DFT results

monoclinic hafnium(IV) oxide (P2$_{1}$/c), point defect Mo$_\text{Hf}$, charge +1, spin 1/2, about C1 symmetry, nucleus: O with 1 Mo at 2.09 Å and 3 Hf at 2.19 to 2.30 Å, 2.09 Å from the atom with the most spin; r²SCAN on HSE06 geometries (remark: in a test radical the isotropic part was over 25% off the all-electron value); isotropic ¹⁷O hyperfine constant A$_{iso}$ -3.28 MHz; anisotropic ¹⁷O hyperfine coupling constant b (A∥ = a + 2b) -5.71 MHz
alpha-quartz SiO2 (P3221), C on O's site, charge -1, spin 1/2, about C1 symmetry, nucleus: O with 2 Si at 1.59 to 1.65 Å, 2.82 Å from the atom with the most spin; r²SCAN on HSE06 geometries (remark: in a test radical the isotropic part was over 25% off the all-electron value); isotropic ¹⁷O hyperfine constant A$_{iso}$ -17.3 MHz; anisotropic ¹⁷O hyperfine coupling constant b (A∥ = a + 2b) -3.96 MHz
anatase (titanium(IV) oxide), point defect Cu$_\text{Ti}$, charge +2, spin 5/2, about Cs symmetry, nucleus: O with 2 Ti at 1.92 to 1.94 Å and 1 Cu at 1.93 Å, 1.93 Å from the atom with the most spin; HSE06 (remark: a lower, rearranged state exists); isotropic ¹⁷O hyperfine constant A$_{iso}$ -13.1 MHz; anisotropic ¹⁷O hyperfine coupling constant b (A∥ = a + 2b) -4.59 MHz; ¹⁷O quadrupole coupling constant -4.39 MHz; η 0.26; ∫(ρ↑ − ρ↓) dV over the atom's Voronoi cell 0.142 electrons; s contribution to the site's PAW-sphere spin magnetisation 0.009 electrons
indium gallium zinc oxide (P2/m), point defect Os$_\text{Ga}$, Ga and Zn ordered in rows, charge +3, spin 1, about Cs symmetry, nucleus: O with 1 Os at 1.80 Å, 1 Ga at 2.10 Å and 1 Zn at 2.19 Å, 1.8 Å from the atom with the most spin, mean of 2 alike; r²SCAN on HSE06 geometries (remark: in a test radical the isotropic part was over 25% off the all-electron value); isotropic ¹⁷O hyperfine constant A$_{iso}$ -11.1 MHz; anisotropic ¹⁷O hyperfine coupling constant b (A∥ = a + 2b) -13.4 MHz
wurtzite zinc monoxide, (Sn$_\text{Zn}$ + v$_\text{Zn}$) complex, charge +1, spin 1/2, about C1 symmetry, nucleus: O with 3 Zn at 2.00 to 2.01 Å, with the most spin; HSE06; isotropic ¹⁷O hyperfine constant A$_{iso}$ -54.8 MHz; anisotropic ¹⁷O hyperfine coupling constant b (A∥ = a + 2b) -126 MHz; ¹⁷O quadrupole coupling constant -13.3 MHz; η 0.03; ∫(ρ↑ − ρ↓) dV over the atom's Voronoi cell 0.864 electrons; s contribution to the site's PAW-sphere spin magnetisation 0.013 electrons
ordered Hf$_{0.5}$Zr$_{0.5}$O$_{2}$ (Pc), point defect Cu$_\text{Hf}$, polar orthorhombic phase, Hf and Zr in alternate (001) planes, charge +2, spin 3/2, about C1 symmetry, nucleus: O with 2 Zr at 2.09 Å, 1 O at 2.19 Å and 1 Hf at 2.65 Å, 3.56 Å from the atom with the most spin; PBEsol on HSE06 geometries (remark: a lower, rearranged state exists); isotropic ¹⁷O hyperfine constant A$_{iso}$ -8.40 MHz; anisotropic ¹⁷O hyperfine coupling constant b (A∥ = a + 2b) -27.2 MHz; ¹⁷O quadrupole coupling constant -7.91 MHz; ∫(ρ↑ − ρ↓) dV over the atom's Voronoi cell 0.531 electrons
corundum (aluminum(III) oxide), point defect Fe$_\text{i}$, charge +1, spin 3/2, about Ci symmetry, nucleus: O with 4 Al at 1.88 to 2.04 Å and 1 Fe at 2.08 Å, 2.08 Å from the atom with the most spin, mean of 2 alike; HSE06; isotropic ¹⁷O hyperfine constant A$_{iso}$ -14.8 MHz; anisotropic ¹⁷O hyperfine coupling constant b (A∥ = a + 2b) -2.75 MHz; ¹⁷O quadrupole coupling constant 1.78 MHz; η 0.47; ∫(ρ↑ − ρ↓) dV over the atom's Voronoi cell 0.038 electrons; s contribution to the site's PAW-sphere spin magnetisation 0.005 electrons
A-type lanthanum sesquioxide, (H$_\text{i}$ + O$_\text{i}$) complex, charge 0, spin 1/2, about Cs symmetry, nucleus: O with 1 H at 1.47 Å and 4 La at 2.30 to 3.02 Å, part of the defect, 2.02 Å from the atom with the most spin; PBEsol on HSE06 geometries (remark: this charge is never the stable one); isotropic ¹⁷O hyperfine constant A$_{iso}$ -80.5 MHz; anisotropic ¹⁷O hyperfine coupling constant b (A∥ = a + 2b) -64.4 MHz; ¹⁷O quadrupole coupling constant -6.27 MHz; ∫(ρ↑ − ρ↓) dV over the atom's Voronoi cell 0.396 electrons